DFT results

1. InGaZnO4 (amorphous, bare surface), surface Zn atom (bonded to 3 O, and to Cl of the adsorbate; 1.6 Å below the adsorbate-free surface's top heavy atom) beside intact adsorbed AlMe2Cl, adsorbed at a surface density of 0.86 × 10¹⁴ per cm²: r²SCAN+rVV10 (remark: one small patch, and a learned potential made the glass; at best metastable, as a reacted form is lower) shortest bond length Zn-O 1.89 Å, longest bond length Zn-O 2.05 Å, bond length Zn-Cl (to the adsorbate) 2.30 Å
2. hydroxylated wz-ZnO(0001) (5.6 μ-OH nm⁻²), surface Zn atom (bonded to 4 O; 1.3 Å below the adsorbate-free surface's top heavy atom; one of 3 alike) beside the adsorbed product of the step OH* + EtSH → SEt* + H2O, adsorbed at a surface density of 0.92 × 10¹⁴ per cm²: r²SCAN+rVV10 (remark: the slab has an unscreened polarization field; the product may have lower forms) shortest bond length Zn-O 1.95 Å, longest bond length Zn-O 2.08 Å